Calculated properties

compound; space group; case; method; remark; result
In-Zn-O in the amorphous phase (In:Zn at. ratio 1:1); -; "O atom (bonded to 2 In and 2 Zn; 3.00 Å from the defect) at an O vacancy holding two H (charge +2; as one H on metal and a hydroxyl; the missing O was bonded to 3 In and 1 Zn; nearest metals Zn at 1.8 Å, In at 2.2 Å, In at 2.3 Å, In at 2.8 Å and In at 3.0 Å)"; DFT-r2SCAN; "such values missed their lab check; a learned potential made the glass"; "¹⁷O C_Q 1.46 MHz; electric field gradient asymmetry parameter 0.05"
amorphous Ta2O5; -; one Kr atom; r2SCAN on r2SCAN+rVV10 geometries; "not checked against measurements; a learned potential made the glass"; incorporation energy at the lowest-energy site (relative to the isolated gas species, negative if bound, median of 5 supercells) 0.87 eV
α-Al2O3(1-102) (hydroxylated, terminal OH: 4.1 nm⁻², bridging OH: 4.1 nm⁻²); -; "band of the bend of OH bonded to Al and Hf (the higher in wavenumber of 2 such; one mode per cell) at the reacting site after the step O-H* + HfCl4 → O-HfCl3* + HCl, slab model with a cell area of 1.2 nm²"; r2SCAN+rVV10; "such values missed their lab check in r2SCAN+rVV10; the product may have lower forms"; "harmonic normal-mode frequency 986 cm^-1; harmonic frequency ω of the deuterated analog (D for H) 748 cm^-1"
interstitial F atom in the vicinity of the a-HfO2/a-InGaZn4O7 interface; -; d = 4.6 Å from interface 1 into a-HfO2, bonding: 2 Hf (q = +1), 3 Hf (q = -1); DFT-r2SCAN; "one site in one model; a metastable level in HSE06; includes a wider rearrangement of the stack; the same calculation in HSE06 missed its lab check"; thermodynamic transition level ε(0/-1) relative to the valence band maximum of amorphous InGaZn4O7 0.45 eV
MgAl2O4 spinel; Fd-3m; W on Mg's site; r2SCAN with HSE06 band edges; "spin-orbit coupling matters here, and is left out; less sure for a partly filled d or f shell; the host's gap may be too narrow"; "E(2+/+) - E_VBM 4.50 eV; E_CBM - E(2+/+) 2.68 eV; E(+/0) - E_VBM 5.44 eV; E_CBM - E(+/0) 1.74 eV"
gas-phase reaction HfH3I + H2 → HfH4 + HI; -; -; collision-limit rate theory on CCSD(T)//ωB97X-D3(BJ); "the same calculation in ωB97M-V missed its lab check on rates; no saddle was found, and the real rate may be far lower"; "upper limit to log₁₀ k at 100 °C (high-pressure limit, k in cm³ molecule⁻¹ s⁻¹) -36.7; upper limit to log₁₀ k at 200 °C (high-pressure limit, k in cm³ molecule⁻¹ s⁻¹) -30.9; upper limit to log₁₀ k at 300 °C (high-pressure limit, k in cm³ molecule⁻¹ s⁻¹) -27.1; upper limit to log₁₀ k at 400 °C (high-pressure limit, k in cm³ molecule⁻¹ s⁻¹) -24.4"
amorphous In-Ga oxide (In:Ga = 3:1); -; "O atom (bonded to 4 In; 3.45 Å from the defect) at an O vacancy holding one H (charge -1; as H on metal; the missing O was bonded to 4 In; nearest metals In at 2.0 Å, In at 2.3 Å, In at 2.3 Å, In at 2.3 Å and In at 3.6 Å)"; HSE06 on r2SCAN geometries; "such values missed their lab check; a learned potential made the glass; it may ionize in a larger cell; metals trap two of the electrons, and in HSE06 such forms are almost never as stable as charge +1"; ¹⁷O C_Q 2.91 MHz
GaAs (gallium(III) arsenide); No. 216; Mn on Ga's site at the coherent twin boundary on (111), rotation twin, q = -1; PBEsol on rescaled r2SCAN geometries (VASP); "not checked against measurements; uncertain by about 0.005 eV from the potential step across the fault"; dopant segregation energy at the site closest to the fault plane, taken from the side of the polar fault with the lower dopant energy, negative values meaning segregation is favored -0.015 eV